Simulation summary

r²SCAN predicts that monoclinic Co2 Mn1 Sc1 Si2 [P21/m, monoclinic] has an elastic shear modulus of 98 GPa and a Young's modulus E of 241 GPa.
r²SCAN gives rhombohedral Ag1 Bi1 S2 [R-3m, rhombohedral] a static εr of 88.2.
r²SCAN gives ZnGa2GeN4 [Pc] an elastic shear modulus of 108 GPa and a Young's modulus E of 274 GPa.
r²SCAN predicts that ScB4 [P4/mbm] has a resistivity ρ at 300 K of 34.2 μΩ cm.
PBEsol, with the gap widened to HSE06's gives cubic Hf1 O1 S1 [P213, cubic] (carriers: holes) an ion-clamped dielectric constant (Eg increased to the HSE06 value) of 6.2 and a static dielectric constant with the band gap corrected to the HSE06 value of 15.5.
PBEsol predicts that orthorhombic Au1 La1 Te1 [Pnma, orthorhombic] has a formation energy from the elements of -1.11 eV per atom.
r²SCAN predicts that hexagonal Ag1 Li1 Te3 V2 [P63mc, hexagonal] has a volume per atom of 23.1 Å3/atom.
r2SCAN+rVV10 predicts that orthorhombic Cd2 Cs1 Mg1 Rb1 Te4 [Ima2, orthorhombic] has a formation energy from the elements of -0.96 eV per atom.
r²SCAN predicts that triclinic Ge2 Hf1 Ni1 O7 [P1, triclinic] has a largest local moment of 1.67 μB, a spontaneous magnetization of 0.00 T and an energy gain of the FM state over the most stable alternative spin configuration of -1 meV per magnetic atom.
r²SCAN gives the (11-20) surface of Hf3Se4 [P63/m] a surface energy γ of 0.75 J m-2.
r²SCAN gives monoclinic As1 Ge1 Mo1 [Cm, monoclinic] a calculated energy band gap of 0.00 eV.
r²SCAN gives triclinic Al1 Cu2 Ga1 Se5 Zn1 [P1, triclinic] a formation energy from the elements of -0.69 eV per atom.